Calculated properties

Ca3ZnO [Pm-3m] | PBEsol | shear modulus 30 GPa | Young's modulus 75 GPa
GaIr2O6 [P42/mnm], (110) surface | r2SCAN | surface energy 1.59 J/m²
monoclinic Y₇Al₈ThO₂₄ [#6] | r2SCAN | net moment 0.00 μB per atom
triclinic LiMgInTe₃ [#1] | HSEsol | computed band gap 2.31 eV